Calculated properties

- (104)-oriented Ni6O7 surface [P-1]: RPBE energy of hydrogen adsorption with the revised Perdew–Burke–Ernzerhof (RPBE) functional -0.63 eV, energy of oxygen adsorption with the revised Perdew–Burke–Ernzerhof (RPBE) functional 2.76 eV, RPBE adsorption energy of H relative to that of O -3.39 eV
- (100)-oriented half-Heusler TmAuSn surface: RPBE energy of hydrogen adsorption with the revised Perdew–Burke–Ernzerhof (RPBE) functional -0.109 eV, DFT-RPBE CO adsorption energy -0.68 eV, energy of adsorption of H minus that of CO using the Hammer–Hansen–Nørskov revised PBE (RPBE) functional 0.57 eV
- (101)-oriented NdNiGa surface [Pnma]: RPBE (remark: relaxed again to a c axis 9% longer than its try's) energy of hydrogen adsorption with the revised Perdew–Burke–Ernzerhof (RPBE) functional -0.57 eV, DFT-RPBE CO adsorption energy -1.649 eV, energy of adsorption of H minus that of CO using the Hammer–Hansen–Nørskov revised PBE (RPBE) functional 1.08 eV
- (102)-oriented Sr5Cd3 surface [I4/mcm], slab: large: RPBE energy of hydrogen adsorption with the revised Perdew–Burke–Ernzerhof (RPBE) functional -0.61 eV